According to CCSD(T)//PBE0-D3(BJ), the gas-phase reaction GeMe3(StBu) → GeMe3(SH) + Me2C=CH2 (remark: not checked against measurements) has an enthalpy of activation at 298 K (one step) of 245.8 kJ/mol.